Simulation summary

[HSE06 on r²SCAN geometries] Si3N4, recoiling N atom, β-Si3N4 structure, off the threefold axes, bonded to 3 Si, 182-atom cell at 0 K, kicked along [0.1 -0.05 -0.05 1], 38° from pointing at a bonded neighbour, on a line that passes 1.1 Å from the Si atom 1.4 Å ahead, one trajectory after a recoil of 20.6 eV (remark: not checked against measurements): excess energy of the relaxed damaged cell over the undamaged cell = 10.90 eV
[PBEsol on r²SCAN geometries] hexagonal AlN (P63mc), PKA on the Al sublattice, wurtzite, coordinated by 4 N, 192-atom supercell at 0 K, recoil direction about 3° from [11-20] and 33° from the direction to a bonded neighbor, impact parameter 0.2 Å with the Al atom 3.1 Å ahead, single trajectory at a recoil energy of 61.6 eV (remark: not checked against measurements): excess energy of the relaxed damaged cell over the undamaged cell = 8.76 eV
[r²SCAN molecular dynamics] cubic MgO (Fm-3m), PKA on the O sublattice, 6 Mg nearest neighbours, 184-atom supercell at 0 K, initial velocity ~3° from [111] and 53° from the vector to one of those neighbours, aimed to miss the Mg atom 3.6 Å ahead by 0.2 Å (remark: not checked against measurements): E_stored (relaxed defects, E_PKA = 67.5 eV) = 10.05 eV, E_stored (relaxed defects, E_PKA = 74 eV) = 19.75 eV
[RPBE on r²SCAN geometries] Al2O3, PKA on the Al sublattice, corundum-type, 6-fold O coordination, 190-atom cell, T = 0 K, single 39.1 eV recoil event, launched ~3° off one of its bond axes toward the bonded atom, 3° from the vector to a bonded neighbor and 115° from [0001], aimed to pass 0.1 Å from the O atom 1.9 Å ahead (remark: not checked against measurements): excess energy of the relaxed damaged cell over the undamaged cell = 10.92 eV
[RPBE on r²SCAN geometries] cubic SiC (F-43m), PKA on the C sublattice, 184-atom simulation box at 0 K, one trajectory at recoil energy 24.8 eV, 4 bonded Si neighbours, knock-on direction tilted approx. 3° from [110] and 33° from the direction towards one of them, C atom 3.1 Å forward along the recoil axis and 0.2 Å off it (remark: not checked against measurements): excess energy of the relaxed damaged cell over the undamaged cell = 7.03 eV
[HSE06 on r²SCAN geometries] SiO2, PKA on the O sublattice, α-quartz structure, PKA coordinated by 2 Si, 180-atom supercell, T = 0 K, recoil direction ~3° from [0001] and 68° from the direction to a bonded neighbor, impact parameter 1.2 Å to the O atom 3.0 Å ahead, single trajectory at a PKA energy of 14.3 eV (remark: not checked against measurements): excess energy of the relaxed damaged cell over the undamaged cell = 8.10 eV
[RPBE on r²SCAN geometries] cubic ordered Si0.5Ge0.5 (F-43m), PKA on the Si sublattice, PKA bonded to 4 Ge, 144-atom supercell, T = 0 K, recoil about 3° off [111] and 3° from the direction to a bonded neighbor, impact parameter 0.1 Å with the Ge atom 2.4 Å ahead, single trajectory at a PKA energy of 15.7 eV (remark: not checked against measurements): excess energy of the relaxed damaged cell over the undamaged cell = 5.50 eV
[RPBE on r²SCAN geometries] cubic Ge (Fd-3m), PKA on the Ge sublattice, single 14.3 eV recoil along [-1 -0.32 -0.49] in a 144-atom cell at 0 K, 4-fold Ge coordination, launched 54° from the vector to a bonded neighbour, initial line of flight passing 0.6 Å from the Ge atom 4.7 Å ahead (remark: not checked against measurements): excess energy of the relaxed damaged cell over the undamaged cell = 4.44 eV